Computed values

r2SCAN+D3(BJ) run on TiSnTaS6 in P3m1, no. 156, -1% uniaxial strain parallel to [11-20] finished: length of lattice vector a = 3.479 Å, unit-cell parameter c = 17.60 Å, density ρ = 4.892 g/cm³, average nearest-neighbor distance = 2.475 Å, shortest bond length from Ti to its first coordination sphere = 2.428 Å, largest Ti–ligand distance in the first coordination shell = 2.442 Å
HSE06 run on ZnLuAlSeTe3 in P1 finished: calculated band-gap energy = 1.74 eV
HSE06 run on Fe5Al3 in Im-3m, +1% biaxial strain in the (001) plane finished: magnetic moment = 1.61 μB per atom
r2SCAN run on V3WC4 in P4/mmm, no. 123 finished: N(E) within ~0.2 eV of E_F = 0.520 states/eV per atom, stiffness matrix element C11 = 617.4 GPa, stiffness matrix element C12 = 232.0 GPa, stiffness matrix element C13 = 144.7 GPa, stiffness matrix element C44 = 198.4 GPa